Simulation summary

α-AlF3(01-12) with one added AlF3 unit, ligand transfer F* + Hhfac → hfac* + HF, which hands hfac to the added Al atom (originally bonded to 5 F), 1.92 nm² cell | RPBE//r2SCAN+rVV10 (remark: r2SCAN+rVV10 missed its lab check on barriers; a higher saddle may lie on the way; a lower path may exist; the barrier may be largely the molecule's release from another site; the product has a lower form) | overall energy barrier, desorption included (largest energy rise from any state to any later state) 2.15 eV
bare tetragonal SrTiO3(001), TiO2-ended, ordered monolayer of the sulfonic acid C6H6O3S (R-SO3H → RSO3* + H*, R = phenyl, H* on a surface anion), 2.2 molecules per nm², 2 per cell | rev-vdW-DF2 (remark: this kind of calculation missed its lab check; such tilts were far too large) | mean polar angle of the tail axes w.r.t. the surface normal 73 deg
amorphous In-Ga oxide (In:Ga = 1:2), O atom (bonded to 1 In and 3 Ga at 1.94 to 2.29 Å), defect-free, quenched sample 3 | HSE06 on r2SCAN geometries (remark: such values missed their lab check; a learned potential made the glass) | ¹⁷O NMR quadrupolar coupling parameter C_Q 3.30 MHz
interstitial H near the interface of HfO2 on Ga-terminated GaAs(001), 5.4 Å into the GaAs from interface 2, the lower cation-terminated (001) face of GaAs against HfO2, bonded to 1 As + 1 Ga at charge +1, bonded to 1 Ga at charge -1 | TASK (remark: one site in one model; a metastable level in HSE06; the same calculation in HSE06 missed its lab check) | E(+1/0) − EV, with EV of GaAs 1.17 eV
amorphous oxide of Ga and Zn in the atomic ratio 1:1, Ga atom (with a share of the trapped electrons; neighbours O at 1.87, 1.93 and 2.02 Å; nearest metal Zn at 2.50 Å; 1.72 Å from the defect) at an O vacancy holding one H (charge -1; as H on metal; the missing O was bonded to 2 Ga and 1 Zn; nearest metals Zn at 1.7 Å, Ga at 1.7 Å, Ga at 2.1 Å, Zn at 3.4 Å and Ga at 3.5 Å) | r2SCAN ΔSCF (remark: not checked against measurements; a learned potential made the glass; metals trap two of the electrons; without the cell's charged background, about 0.2 eV higher per unit of positive charge) | core-electron binding energy shift ΔCEBE of Ga 2p from the Ga mean in the defect-free film -0.87 eV
wurtzite aluminum nitride in P6₃mc, S_{N}-Si_{Al}, charge 0, C1 but nearly Cs symmetry | PBEsol at r2SCAN's lattice | average Si–N bond length over 3 bonds to the defect Si 1.818 Å
diamond (carbon), W_{C}, charge +1, spin 1/2, about D2d symmetry, nucleus: C with 4 C at 1.52 to 1.55 Å, 3.94 Å from the atom with the most spin, mean of 8 alike | HSE06 | smallest-magnitude principal value of the ¹³C hyperfine tensor 1.54 MHz | principal ¹³C hyperfine coupling constant of intermediate magnitude 1.60 MHz | principal ¹³C hyperfine coupling constant of largest magnitude 3.21 MHz | core-polarization contribution to the ¹³C isotropic hyperfine coupling constant -0.24 MHz
rutile SnO₂ with 1.6 substitutions per nm² (2 Br for one O) on its originally clean (110) facet, reaction O(surface) + 2 HBr(g) → 2 Br(surface) + H2O(g), 1.29 nm² cell | r2SCAN+rVV10 (remark: not checked against measurements; sensitive to the slab's thickness) | average reaction energy from zero to this coverage -2.56 eV | interval-averaged reaction energy (coverage from 0.8/nm² to the current coverage) -2.58 eV
gas-phase silylation reaction HfI₄ + Si₂Cl₆ → Hf(SiCl₃)I₃ + SiCl₃I | r2SCAN-D4//ωB97X-D3(BJ) (remark: not checked against measurements; an atom bridges the metal and another atom in the product) | reaction enthalpy ΔHr (298 K) 110.5 kJ/mol
4H-SiC in P63mc, Mg on Si's site next to vanadium (V, which isn't a vacancy) on Si's site, 4H polytype, charge +1, spin 1, on the hexagonal site of Si and the quasi-cubic site of Si, about Cs symmetry, nucleus: C with 3 Si at 1.85 to 1.86 Å and 1 Mg at 2.16 Å, 3.41 Å from the atom with the most spin | r2SCAN on HSE06 geometries (remark: in a test radical the isotropic part was over 25% off the all-electron value) | ¹³C Fermi contact term a 26.4 MHz | axial component b of the carbon-13 hyperfine tensor (A∥ = a + 2b) 15.3 MHz
heavily doped ZnTe (F-43m) with 3.12% substitution of Te by Br ([Br] = 5.6×10²⁰ cm⁻³), periodic array of neutral dopants, at the undoped r2SCAN+rVV10 lattice, no spin-orbit coupling | HSE06 on r2SCAN geometries (remark: not checked against measurements) | energy shift on doping of the lowest component of the split conduction band minimum -0.241 eV | CB-edge spectral weight in the lowest split level 74 % | dopant-induced shift of the second-lowest CBM sublevel 0.200 eV | spectral weight (split conduction band edge, 2nd-lowest level) 24 %
reaction Mo(CH2CHCH2)Cp(CO)2* → Mo(CH2CHCH2)Cp(CO)* + CO* on Mo(110) precovered with 11.4 H per nm², 1.75 nm² cell | harmonic transition-state theory on RPBE//rev-vdW-DF2 (remark: the barrier may be far too high, as the top wasn't joined to the reactant; no saddle, as the path falls straight to the products; may be too fast, as any rise to the separated fragments isn't counted) | log10 of the unblocked reaction probability per gas-surface encounter at 300 °C (no blocking by the layer) -8.9